DFT results

formula  system  functional  remark  ΔBE (Si 2p, same atom, with defect minus without) [eV]
SiO2-on-silicon system with (001) substrate orientation  Si atom (bonded to 3 O at 1.62 to 1.65 Å and 1 C at 1.83 Å; bonded to the added C; 3.2 Å into the amorphous SiO2 from the interface) at a Si dangling bond (backed by three O) with added CH3 (charge 0; 2.8 Å into the amorphous SiO2 from the interface) in a stack  r2SCAN ΔSCF on HSE06 geometries  atoms' shifts narrowly missed their lab check; one small model of the interface; the frozen core made Si's shifts 12% too large in test molecules  -0.29